{"formula": "Ti6CoGa2", "sg": "P-62m", "xc": "r2SCAN+rVV10", "DOS near E_F (about ±0.2 eV) [states/eV per atom]": 1.177}
{"formula": "SnIn₂MgO₆", "sg": "P3̄m1, No. 164", "case": "lattice parameters set to MgGa₂SnO₆ values", "xc": "MS2", "calculated minimum direct energy gap [eV]": 1.053}
{"formula": "Ni₄RuCo₃Si₄", "sg": "Cm, No. 8", "xc": "HSE06", "remark": "doubtful: it includes the strain energy of another functional's geometry", "E − E(Pm ordering) [meV per atom]": -3.812}
{"formula": "BiSr₄Br₅", "sg": "C2/m, No. 12", "xc": "HSE06", "calculated minimum direct energy gap [eV]": 1.921}
{"formula": "MnCr₂", "sg": "C2/m, No. 12", "case": "(010) in-plane biaxial strain of +3%", "xc": "PET-OMat-S (machine-learned potential)", "volume [Å3/atom]": 12}
{"formula": "C8H6Br4", "sg": "P-1", "xc": "rVV10", "enthalpy of formation [eV per atom]": -0.1}
{"formula": "double perovskite RuLuBa₂O₆", "case": "input cell with Fm-3m symmetry", "xc": "HSE06", "calculated band gap [eV]": 2.1}
{"formula": "Al5PAs3Sb", "sg": "Imm2", "case": "Imm2 order with 20% unlike pairs", "xc": "PBEsol", "volume [Å3/atom]": 23}